With HISS, we obtain for interstitial O near the a-ZrO₂/a-Al₂O₃ interface (on the a-ZrO₂ side, 3.2 Å from interface 2, bonds: 2 O at charge +2, 3 Zr at charge -2) (remark: one site in one model; its depth differs with its charge; the same calculation in HSE06 missed its lab check) a transition level above valence band of amorphous ZrO2 (+2/+1) of 1.48 eV.
With HISS, we obtain for V_O with 2 added H near the a-ZrO₂/a-SiO₂ interface (at a depth of 0.3 Å in amorphous ZrO₂ from interface 1) (remark: one site in one model; a metastable level in HSE06; the passivant doesn't stay bonded at the defect; the defect moves or rebonds away from this site; a nearby site is lower; a lower state of another sort isn't counted; an unsure charge correction; the same calculation in HSE06 missed its lab check) a transition level above valence band of amorphous ZrO2 (+4/+3) of 4.30 eV.